DFT results

4H-SiC in P63mc, vanadium (V, which isn't a vacancy) on Si's site next to a vacancy of Si, in its lowest form at each charge; hybrid DFT (HSE06) (remark: the spin is unsure; not checked against measurements); lowest eigenvalue of the elastic dipole tensor in charge state -1, with the Fermi level at the VBM (positive for lattice expansion) 2.7 eV; intermediate principal value of the elastic dipole tensor (positive = expansive) for charge state -1, Fermi level at the VBM 7.6 eV; largest principal value of the elastic dipole tensor in charge state -1 with the Fermi level at the VBM (positive for lattice expansion) 8.9 eV
AlN (aluminum nitride), Zr_Al–C_N pair, charge-state-specific ground-state geometry; hybrid DFT (HSE06) (remark: not checked against measurements); lowest eigenvalue of the elastic dipole tensor in charge state -1, with the Fermi level at the VBM (positive for lattice expansion) 4.2 eV; intermediate principal value of the elastic dipole tensor (positive = expansive) for charge state -1, Fermi level at the VBM 23.4 eV; largest principal value of the elastic dipole tensor in charge state -1 with the Fermi level at the VBM (positive for lattice expansion) 27.3 eV
alpha-Al2O3 in R-3c, Si on Al's site next to Si on Al's site, in its lowest form at each charge; DFT (r2SCAN) (remark: not checked against measurements); lowest eigenvalue of the elastic dipole tensor in charge state -2, with the Fermi level at the VBM (positive for lattice expansion) 19.6 eV; intermediate principal value of the elastic dipole tensor (positive = expansive) for charge state -2, Fermi level at the VBM 42.1 eV; largest principal value of the elastic dipole tensor in charge state -2 with the Fermi level at the VBM (positive for lattice expansion) 42.1 eV
α-quartz SiO2, Zr_Si–B_Si pair, charge-state-specific ground-state geometry; DD-r2SCAN (remark: not checked against measurements); lowest eigenvalue of the elastic dipole tensor in charge state -1, with the Fermi level at the VBM (positive for lattice expansion) -3.5 eV; intermediate principal value of the elastic dipole tensor (positive = expansive) for charge state -1, Fermi level at the VBM 0.6 eV; largest principal value of the elastic dipole tensor in charge state -1 with the Fermi level at the VBM (positive for lattice expansion) 8.4 eV
Ag, V_Ag–Ga_Ag pair, at the energy minimum of the migration path; RPBE (remark: the same calculation in PBEsol missed its lab check); algebraically smallest eigenvalue of Pij, the elastic dipole tensor (positive if the crystal expands) -3.2 eV; second-largest principal component of the elastic dipole tensor (positive if the defect expands the lattice) -3.1 eV; highest principal component of the elastic dipole tensor, P_max (positive for expansion of the host) -2.7 eV
rhombohedral LaAlO3 in R-3c, Ca on La's site next to Mg on Al's site, in its lowest form at each charge; hybrid DFT (HSE06) (remark: rough, as the host's stress is far from linear; not checked against measurements); lowest eigenvalue of the elastic dipole tensor in charge state 0 (positive for lattice expansion) -6.3 eV; P2 (q = 0), elastic dipole tensor eigenvalue with P1 ≤ P2 ≤ P3 (positive for expansion) 17.2 eV; P1 in the 0 charge state (elastic dipole principal values ordered P1 ≥ P2 ≥ P3, positive for dilatation of the crystal) 19.7 eV
GaAs (gallium arsenide), Ag_Ga, charge-state-specific ground-state geometry; DD-r2SCAN; lowest eigenvalue of the elastic dipole tensor in charge state -1, with the Fermi level at the VBM (positive for lattice expansion) -2.1 eV; intermediate principal value of the elastic dipole tensor (positive = expansive) for charge state -1, Fermi level at the VBM 5.1 eV; largest principal value of the elastic dipole tensor in charge state -1 with the Fermi level at the VBM (positive for lattice expansion) 5.1 eV
tetragonal rutile SnO2, Zn_Sn–N_O pair, charge-state-specific ground-state geometry; hybrid DFT (HSE06) (remark: not checked against measurements); lowest eigenvalue of the elastic dipole tensor in charge state +3, with the Fermi level at the VBM (positive for lattice expansion) 2.1 eV; intermediate principal value of the elastic dipole tensor (positive = expansive) for charge state +3, Fermi level at the VBM 12.0 eV; largest principal value of the elastic dipole tensor in charge state +3 with the Fermi level at the VBM (positive for lattice expansion) 19.3 eV
hexagonal La2O3 in P-3m1, Sc on La's site next to a vacancy of La, in the lowest form on its migration path; DFT (r2SCAN) (remark: a rival form or path lies close; not checked against measurements); lowest eigenvalue of the elastic dipole tensor in charge state -3, with the Fermi level at the VBM (positive for lattice expansion) -1.8 eV; intermediate principal value of the elastic dipole tensor (positive = expansive) for charge state -3, Fermi level at the VBM 1.7 eV; largest principal value of the elastic dipole tensor in charge state -3 with the Fermi level at the VBM (positive for lattice expansion) 3.1 eV
cubic Y2O3 in Ia-3, Sb on Y's site, in its lowest form at each charge; hybrid DFT (HSE06) (remark: not checked against measurements); lowest eigenvalue of the elastic dipole tensor in charge state -2, with the Fermi level at the VBM (positive for lattice expansion) 10.8 eV; intermediate principal value of the elastic dipole tensor (positive = expansive) for charge state -2, Fermi level at the VBM 14.8 eV; largest principal value of the elastic dipole tensor in charge state -2 with the Fermi level at the VBM (positive for lattice expansion) 15.1 eV
khatyrkite (Al2Cu), Y_Cu; DFT-PBEsol (remark: not checked against measurements); algebraically smallest eigenvalue of Pij, the elastic dipole tensor (positive if the crystal expands) 12.2 eV; second-largest principal component of the elastic dipole tensor (positive if the defect expands the lattice) 15.0 eV; highest principal component of the elastic dipole tensor, P_max (positive for expansion of the host) 26.4 eV
Si, Te_Si–Al_Si pair, charge-state-specific ground-state geometry; DD-r2SCAN; lowest eigenvalue of the elastic dipole tensor in charge state +1, with the Fermi level at the VBM (positive for lattice expansion) 9.8 eV; intermediate principal value of the elastic dipole tensor (positive = expansive) for charge state +1, Fermi level at the VBM 11.3 eV; largest principal value of the elastic dipole tensor in charge state +1 with the Fermi level at the VBM (positive for lattice expansion) 11.3 eV
GaP (gallium phosphide), V_Ga–Y_Ga pair, at the energy minimum of the migration path; hybrid DFT (HSE06) (remark: not checked against measurements); lowest eigenvalue of the elastic dipole tensor in charge state -3, with the Fermi level at the VBM (positive for lattice expansion) -5.3 eV; intermediate principal value of the elastic dipole tensor (positive = expansive) for charge state -3, Fermi level at the VBM 3.9 eV; largest principal value of the elastic dipole tensor in charge state -3 with the Fermi level at the VBM (positive for lattice expansion) 5.7 eV
GaN (gallium nitride), Zn_Ga–Zn_Ga pair, charge-state-specific ground-state geometry; DFT (r2SCAN) (remark: the pair may not be bound; not checked against measurements); lowest eigenvalue of the elastic dipole tensor in charge state -2, with the Fermi level at the VBM (positive for lattice expansion) 2.7 eV; intermediate principal value of the elastic dipole tensor (positive = expansive) for charge state -2, Fermi level at the VBM 3.0 eV; largest principal value of the elastic dipole tensor in charge state -2 with the Fermi level at the VBM (positive for lattice expansion) 8.5 eV
monoclinic HfO2, Li_i–Sc_Hf pair, charge-state-specific ground-state geometry; HSEsol (remark: the supercell may bias an open shell's anisotropy; not checked against measurements); lowest eigenvalue of the elastic dipole tensor in charge state +1, with the Fermi level at the VBM (positive for lattice expansion) -3.8 eV; intermediate principal value of the elastic dipole tensor (positive = expansive) for charge state +1, Fermi level at the VBM -0.7 eV; largest principal value of the elastic dipole tensor in charge state +1 with the Fermi level at the VBM (positive for lattice expansion) 7.4 eV
CdTe (cadmium telluride), B_i, at the energy minimum of the migration path; DFT-PBEsol (remark: not checked against measurements); lowest eigenvalue of the elastic dipole tensor in charge state +3, with the Fermi level at the VBM (positive for lattice expansion) 15.2 eV; intermediate principal value of the elastic dipole tensor (positive = expansive) for charge state +3, Fermi level at the VBM 15.2 eV; largest principal value of the elastic dipole tensor in charge state +3 with the Fermi level at the VBM (positive for lattice expansion) 16.7 eV